{"formula": "Nb2WSi3C6", "sg": "P3m1, trigonal", "case": "+4.5% shear strain between [11-20] and [0001]", "xc": "r2SCAN", "mean distance to the nearest neighbour [Å]": 1.944, "shortest distance from C to its first shell of neighbours [Å]": 1.892, "longest distance from C to its first shell of neighbours [Å]": 2.163}
{"formula": "NaLiTiTeO6", "sg": "R3, rhombohedral", "xc": "DD-PBE0", "calculated smallest direct gap [eV]": 5.709, "median energy of the optical transitions [eV]": 10.93}